Crystal  Space group  Method  Result
LiBaZr2F11  I4/m, #87  r²SCAN  electron density of states mass 27 m_e; effective density of conduction states at 300 K 3.6e+21 per cm³; distance to the next conduction band 0.00 eV; hole mass 9.1 m_e; hole density of states mass 11 m_e; effective density of valence states at 300 K 9.4e+20 per cm³
C16H28N2O5S  P1, #1  r2SCAN+rVV10  electron density of states mass 6.1 m_e; effective density of conduction states at 300 K 3.8e+20 per cm³; distance to the next conduction band 0.12 eV; hole density of states mass 23 m_e; effective density of valence states at 300 K 2.7e+21 per cm³; distance to the next valence band 0.44 eV
LiAg2InCl6  R3, #146  r²SCAN  electron density of states mass 0.45 m_e; effective density of conduction states at 300 K 7.7e+18 per cm³; distance to the next conduction band 1.64 eV; hole mass 5.0 m_e; hole density of states mass 6.9 m_e; effective density of valence states at 300 K 4.5e+20 per cm³
Tl(HF)2(AsF6)  C2/m, #12  r²SCAN  electron density of states mass 1.0 m_e; effective density of conduction states at 300 K 2.6e+19 per cm³; distance to the next conduction band 1.75 eV; hole mass 2.7 m_e; hole density of states mass 5.8 m_e; effective density of valence states at 300 K 3.5e+20 per cm³
C17H19Co  P21  r2SCAN+rVV10  electron density of states mass 9.6 m_e; effective density of conduction states at 300 K 7.5e+20 per cm³; distance to the next conduction band 0.00 eV; hole density of states mass 26 m_e; effective density of valence states at 300 K 3.3e+21 per cm³; distance to the next valence band 0.00 eV
RbLiWO4  Cc, #9  r²SCAN  electron density of states mass 0.69 m_e; effective density of conduction states at 300 K 1.4e+19 per cm³; distance to the next conduction band 0.28 eV; hole mass 8.5 m_e; hole density of states mass 11 m_e; effective density of valence states at 300 K 8.6e+20 per cm³
K3(CO3)F  R-3c, #167  r²SCAN  electron density of states mass 0.58 m_e; effective density of conduction states at 300 K 1.1e+19 per cm³; distance to the next conduction band 1.47 eV; hole mass 9.2 m_e; hole density of states mass 7.0 m_e; effective density of valence states at 300 K 4.6e+20 per cm³
Ba2SrBN3  P4/mmm, #123  r²SCAN  electron density of states mass 0.53 m_e; effective density of conduction states at 300 K 9.8e+18 per cm³; distance to the next conduction band 0.64 eV; hole mass 0.79 m_e; hole density of states mass 1.7 m_e; effective density of valence states at 300 K 5.5e+19 per cm³